- orthorhombic TiTaWMo (Cmm2), +1.6% biaxial strain parallel to (010), zero out-of-plane strain: revTPSS DOS within ~0.2 eV of E_F 1.081 states/eV per atom
- tetragonal MoPt (P4/mmm), cell parameters taken from CoPt: WC DOS within ~0.2 eV of E_F 1.089 states/eV per atom, mean Fermi velocity ⟨v_F⟩ 4.292 10⁵ m/s
- ZrWN2 (P-6m2), +2% uniaxial strain along [0001]: PBEsol DOS within ~0.2 eV of E_F 0.170 states/eV per atom, mean Fermi velocity ⟨v_F⟩ 3.030 10⁵ m/s, strain-induced change in total energy 5.480 meV/atom, uniaxial normal stress (compression negative) 8.229 GPa
- PtNi3GeSi3 (Pm), at 3 GPa: PBE DOS within ~0.2 eV of E_F 0.297 states/eV per atom
- hexagonal Mg2ReB6 (P6/mmm): r2SCAN (remark: doubtful) DOS within ~0.2 eV of E_F 0.289 states/eV per atom
- NiSi2 (Fm-3m): RPBE DOS within ~0.2 eV of E_F 0.307 states/eV per atom, mean Fermi velocity ⟨v_F⟩ 6.905 10⁵ m/s
- InAl (R-3m): r2SCAN+D3(BJ) DOS within ~0.2 eV of E_F 0.421 states/eV per atom, mean Fermi velocity ⟨v_F⟩ 14.17 10⁵ m/s
- rhombohedral ordered Zr0.25Ti0.75N (R-3m), (0001) biaxial strain, ε = -1.6%: PBEsol DOS within ~0.2 eV of E_F 0.378 states/eV per atom, strain-induced change in total energy 8.642 meV/atom, direction-averaged in-plane stress σ_ip (positive for tension) -8.608 GPa
- orthorhombic NbRh (Pmma): PBE DOS within ~0.2 eV of E_F 1.029 states/eV per atom, mean Fermi velocity ⟨v_F⟩ 3.983 10⁵ m/s
- rhombohedral Al4Se3 (R-3m): PW91 DOS within ~0.2 eV of E_F 0.359 states/eV per atom
- hexagonal TiC (P63mc): PBEsol DOS within ~0.2 eV of E_F 0.126 states/eV per atom
- tetragonal Mn2As (P4/nmm): LDA DOS within ~0.2 eV of E_F 0.538 states/eV per atom, spin polarization ratio near the Fermi energy -47.07 %, largest single-site spin moment (m_max) 3.102 μ_B; vs lab value: ordered moment 3.7 μB (for Mn, site I, neutron diffraction)
- orthorhombic HfNbTi2Si4 (Pmmm), (100) biaxial strain, ε = +1.6%: SCAN DOS within ~0.2 eV of E_F 0.514 states/eV per atom
- monoclinic Ru2Co (C2/c): optB88-vdW DOS within ~0.2 eV of E_F 1.163 states/eV per atom
- fluorite-type CoSi2 (Fm-3m), -1.5% biaxial strain in the (111) plane, other dimensions held: LDA DOS within ~0.2 eV of E_F 0.328 states/eV per atom, mean Fermi velocity ⟨v_F⟩ 7.729 10⁵ m/s, strain-induced change in total energy 8.514 meV/atom, direction-averaged in-plane stress σ_ip (positive for tension) -7.661 GPa
- trigonal AgSb2AlSe5 (P3m1): LDA DOS within ~0.2 eV of E_F 0.184 states/eV per atom
- tetragonal LuNbO2Se2 (P-4m2), at 8 GPa: LDA DOS within ~0.2 eV of E_F 0.260 states/eV per atom
- cubic Hf3NbN4 (Pm-3m): PBEsol DOS within ~0.2 eV of E_F 0.388 states/eV per atom
- monoclinic ordered CGe0.5Si0.5 (C2/m): GFN1-xTB (tight binding) DOS within ~0.2 eV of E_F 0.205 states/eV per atom
- PtPdGeSi (Pmn21): PBEsol DOS within ~0.2 eV of E_F 0.234 states/eV per atom
- cubic AgCu2In (F-43m), at 2 GPa: PBE DOS within ~0.2 eV of E_F 0.273 states/eV per atom, mean Fermi velocity ⟨v_F⟩ 12.72 10⁵ m/s
- cubic FePtNi6 (Fm-3m): PBEsol DOS within ~0.2 eV of E_F 1.147 states/eV per atom, spin polarization ratio near the Fermi energy -67.92 %, shear modulus (VRH average) 103.2 GPa, Hill Young's modulus E_H 269.4 GPa, C11 315.1 GPa, C12 187.5 GPa
- trigonal MgAl2CGe (P3m1), at 1.5 GPa: r2SCAN DOS within ~0.2 eV of E_F 0.120 states/eV per atom
- rhombohedral Fe4Pd (R-3m): BLYP DOS within ~0.2 eV of E_F 0.917 states/eV per atom, spin polarization ratio near the Fermi energy -68.31 %, largest single-site spin moment (m_max) 2.718 μ_B
- hexagonal SbNbTe4 (P-6m2): r2SCAN DOS within ~0.2 eV of E_F 0.828 states/eV per atom
- hexagonal ordered W0.25Mo0.75N (P-6m2), -3% [0001] uniaxial strain: LDA DOS within ~0.2 eV of E_F 0.364 states/eV per atom, strain-induced change in total energy 20.87 meV/atom, uniaxial normal stress (compression negative) -22.60 GPa
- trigonal AsSbNP (P3m1): r2SCAN DOS within ~0.2 eV of E_F 0.299 states/eV per atom, mean Fermi velocity ⟨v_F⟩ 5.644 10⁵ m/s
- cubic WRu2Al (Fm-3m): PBE DOS within ~0.2 eV of E_F 1.019 states/eV per atom, mean Fermi velocity ⟨v_F⟩ 2.471 10⁵ m/s, Drude plasma energy ħω_p averaged over directions 3.963 eV, product of resistivity and electron mean free path, averaged over directions 9.239 10⁻¹⁶ Ω m², shear modulus (VRH average) 46.86 GPa, Hill Young's modulus E_H 132.6 GPa
- rhombohedral Co2Ni2Al3 (R-3m), +2.4% biaxial strain parallel to (0001), zero out-of-plane strain: PBE DOS within ~0.2 eV of E_F 1.083 states/eV per atom, spin polarization ratio near the Fermi energy -41.63 %, largest single-site spin moment (m_max) 1.028 μ_B
- trigonal InGa2N2Sb (P3m1): r2SCAN+rVV10 DOS within ~0.2 eV of E_F 0.208 states/eV per atom
- trigonal RuCoNiSi6 (P3m1), at 1.5 GPa: BLYP DOS within ~0.2 eV of E_F 0.354 states/eV per atom
- monoclinic Si2CGe (Cm), (001) biaxial strain, ε = -1.5%: optB86b-vdW DOS within ~0.2 eV of E_F 0.347 states/eV per atom